| Crystal | Case | Functional | Remark | Result |
|---|---|---|---|---|
| α-quartz silicon dioxide | (V_Si–F_O) defect complex, C1 geometry, q = +1 | r²SCAN | further local modes may be missing | d(F–Si) at the defect (72-atom host supercell, 1 k-point) 1.570 angstrom; bond length r(O–O) in the defect center (72-site supercell, one k point) 1.460 angstrom; total spin magnetic moment 0 μB |
| diamond cubic silicon | (F_i–C_i) defect complex, defect charge 0, Cs point symmetry | r²SCAN | - | d(F–Si) at the defect (64-atom host supercell, 1 k-point) 1.652 angstrom; ⟨d(C–Si)⟩ (defect C, 2 neighbors, 64-site cell, 1 k-point) 1.813 angstrom; total spin magnetic moment 1 μB |